Calculated properties

HSE gives a Ga3InN2As2(010) slab (space group Cm) (7.2 Å film) (remark: doubtful: it includes the strain energy of another functional's geometry) a surface energy per unit area of -0.18 J/m^2. HSE gives aluminum substituting for zinc (AlZn) (9-fold site) in Zn3Pt2Ge2 (space group P6_3/mmc) (1 in 18) a ΔE_sub of -0.66 eV. r²SCAN+SOC predicts that an Y2MgS3(110) slab (space group I4/mmm) (10.7 Å film) has a computed bandgap of 0.00 eV. GGA-PBEsol gives Ca2Zn4GeSi3 (space group P-4m2) a near-Fermi-level density of states (DOS, window half-width ≈ 0.4 eV) of 0.195 states/eV per atom. r²SCAN predicts that a NbZr3N3(010) slab (space group Cmcm) (9.0 Å film) has a surface energy per unit area of 1.61 J/m^2. HISS predicts that a MnLaSbO6(11-20) slab (space group P312) (5.1 Å film) has a maximum local spin moment of 2.586 Bohr magnetons. optB88-vdW predicts that silver substituting for palladium (AgPd) in Sn4Pd2Sb (space group R-3m) (1 in 8) has a near-Fermi-level density of states (DOS, window half-width ≈ 0.4 eV) of 0.463 states/eV per atom. GGA-PBEsol gives GaInPAs (space group P222_1) a mean atomic volume of 24.0 Å^3/atom. BEEF-vdW predicts that silicon substituting for germanium (SiGe) in In3IrCa3Ge2 (space group P31m) (1 in 6) has a near-Fermi-level density of states (DOS, window half-width ≈ 0.4 eV) of 0.528 states/eV per atom. PBEsol+DMFT gives copper substituting for nickel (CuNi) in NiFe7 (space group P4/mmm) (1 in 4) a maximum dynamically screened moment of a d shell in the paramagnetic state of 1.087 Bohr magnetons and a largest instantaneous d-electron local moment of 2.068 Bohr magnetons. r²SCAN predicts that Sn2Pb5Se2Te5 (space group Cm) (remark: doubtful: the cell may not be fully relaxed) has a computed widest band gap in the vicinity of the Fermi level of 0.620 eV and a computed gap between the highest occupied and lowest unoccupied levels of 0.620 eV. HSE06+D3(BJ) gives antimony substituting for sulfur (SbS) in Hf3SSe3Te2 (space group P3m1) (1 in 4) a near-Fermi-level density of states (DOS, window half-width ≈ 0.4 eV) of 0.151 states/eV per atom.